First-principles data

[r2SCAN meta-GGA] rhombohedral Ni3 Ru1 Si4 (R3, rhombohedral), neutral vacant Si site (Va_{Si}) (next to 5 Ni, 2 Ru and 6 Si), supercell of 32 atoms: density of states N(E) averaged over approximately EF ± 0.4 eV = 0.285 states/eV per atom
[Stillinger-Weber (force field)] hexagonal ordered Zn0.25Hg0.75S (P63mc, hexagonal): θD from the mean sound velocity = 206.6 K
[TASK] monoclinic In1 Sb5 Se4 Te5 (Cm, monoclinic), 2D sheet, thickness of 2 layers: computed VBM–CBM gap = 0.7 eV
[SevenNet-l3i5 (machine-learned potential)] hexagonal Al1 As1 Ca1 O1 (P63mc, hexagonal): softest optical mode frequency at q = 0 (negative if unstable) = 57.25 cm-1
[HSE06 hybrid DFT] orthorhombic Ta13 W3 (Amm2, orthorhombic): density of states N(E) averaged over approximately EF ± 0.4 eV = 0.934 states/eV per atom
[r²SCAN+SOC] monoclinic Ca2 Hf1 N4 Ta1 (P2/m, monoclinic): density of states N(E) averaged over approximately EF ± 0.4 eV = 0.198 states/eV per atom
[PET-MAD-S 1.6 (machine-learned potential)] tetragonal Ir5 Rh4 (I4/mmm, tetragonal): C44 = 204.9 GPa, ν_VRH = 0.236, polycrystalline longitudinal sound velocity = 5.314 km/s, transverse sound velocity vt of the polycrystalline aggregate = 3.122 km/s, θD from the mean sound velocity = 427.3 K
[r2SCAN meta-GGA] Hf5TiNi4Zn2 (I4/mmm): atomic volume = 16 Å^3/atom
[HSE06 hybrid DFT] orthorhombic Ba1 Mg1 N1 Sr1 Zn1 (Pmmm, orthorhombic): density of states N(E) averaged over approximately EF ± 0.4 eV = 0.572 states/eV per atom
[DFT (PBEsol)] triclinic ordered TiTa0.5Nb1.5 (P-1, triclinic), (001) face, 13.8 Å thick film: work function φ = 4.7 eV
[r2SCAN meta-GGA] F4 Ni1 Sr1, slab model of the (010) surface, thickness t ≈ 7 Å (ordered-cell indices), Cl substitution at the outermost F sites: E_vac − E_VBM = 7.4 eV
[HSE06 hybrid DFT] monoclinic Au6 Ca1 Zn6 (C2/m, monoclinic), neutral vacant Au site (Va_{Au}) (site 1 of 3), supercell of 26 atoms: density of states N(E) averaged over approximately EF ± 0.4 eV = 0.269 states/eV per atom
[DFT (PBEsol)] Sc2InN, (10-10) film, about 14 Å thick (on the ordered crystal's own axes), with Tl for the outermost In: density of states N(E) averaged over approximately EF ± 0.2 eV = 0.693 states/eV per atom
[r2SCAN meta-GGA] triclinic Cl3 Mo1 N1 (P-1, triclinic), neutral vacant N site (Va_{N}) (site 2 of 2), supercell size: 40 atoms, reference: pure elements (remark: doubtful: it includes the strain energy of another functional's geometry): E_f = 0.7 eV
[rVV10] triclinic Bi2 C1 N17 (P1, triclinic), widely separated impurity pair: cell spin magnetic moment = 2 Bohr magnetons, largest local spin magnetic moment μ_spin = 0.219 Bohr magnetons, pairwise interaction energy ΔE_int (positive = repulsive) = -0.017 eV
[HSE06 hybrid DFT] cubic Ba2 P1 (Fd-3m, cubic), (001) face, 13.1 Å thick film: computed VBM–CBM gap = 0.0 eV
[HSE06 hybrid DFT] monoclinic Al1 Ga2 In3 P6 (Pm, monoclinic), neutral vacant In site (Va_{In}) (site 3 of 3), supercell of 24 atoms (remark: doubtful: the moment doesn't fit the electron count, so bands are partly filled on this k-mesh): computed largest energy gap near the Fermi level = 0.899 eV, computed energy separation between the highest filled and lowest empty states = 0.000 eV, cell spin magnetic moment = 2 Bohr magnetons, largest local spin magnetic moment μ_spin = 0.269 Bohr magnetons
[HSE06 hybrid DFT] orthorhombic I5 Na4 Tl1 (Immm, orthorhombic), (010) face, 13.2 Å thick film: E_vac − E_VBM = 6.1 eV
[HSE06 hybrid DFT] LaTiGe (P4/nmm), (100) surface, 8.2 Å film (remark: doubtful): work function φ = 2.9 eV
[DFT (PBEsol)] tetragonal Al2 Mn1 V1 (P4/mmm, tetragonal), neutral Mn on the vanadium site (Mn_{V}), supercell of 32 atoms: density of states N(E) averaged over approximately EF ± 0.4 eV = 0.726 states/eV per atom, degree of spin polarisation around EF = -4.74 %, cell spin magnetic moment = 21.5 Bohr magnetons, largest local spin magnetic moment μ_spin = 2.498 Bohr magnetons
[BLYP] trigonal Ni1 Sb2 Sn1 (P3m1, trigonal): atomic volume = 32 Å^3/atom
[HSE06 hybrid DFT] tetragonal Ir4 Zn5 (I4/mmm, tetragonal), (110) face, 22.5 Å thick film (remark: doubtful: it includes the strain energy of another functional's geometry): surface formation energy = 2.4 J/m2
[vdW-DF3-opt2] rhombohedral ordered Hf0.5Zr0.5Cu3 (R-3, rhombohedral): density of states N(E) averaged over approximately EF ± 0.2 eV = 0.665 states/eV per atom
[r²SCAN+D3(BJ)] orthorhombic As1 Au1 Te1 (Pca21, orthorhombic): atomic volume = 26 Å^3/atom